Computed values

4H-SiC / RPBE / relative energy E_rel (reference: P3m1 structure) -0.84 meV per atom